## one titanium atom incorporated on the nickel sublattice of NiSi2 at 0.7 Å below the silicon-terminated (111) face
rev-vdW-DF2 results
height of Ti above the clean surface's top atoms: -0.25 Å
displacement of Ti from the lattice site: 0.47 Å
distance from Ti to the nearest Si: 2.53 Å
Bader charge of Ti: 1.09 e
largest displacement of a host atom: 0.46 Å